DFT results

MgSnCTe, (11-20) film, about 8 Å thick (on the ordered crystal's own axes) by DFT (PBE) -> calculated minimum direct band gap 0.368 eV
Al2Ni3Mn in No. 123, Ga_Ni center (next to 8 Al), 1 of 12 replaced by DFT (r2SCAN) -> unit-cell parameter a 2.905 Å, lattice parameter c 8.696 Å, mean dopant-site bond length (CN = 8) 2.599 Å, ΔV/V (per-atom volumes) 2.447 %
ScGe2SbTe5 in No. 156, neutral V_Te center (next to 6 Ge), 36-atom supercell, referenced to the pure elements by DFT-LDA -> ΔE_f 2.68 eV
TiHf3O8 in No. 42, neutral Ti_i center, 24-atom host supercell by DFT (PBE) -> maximum atomic displacement in the host lattice 0.234 Å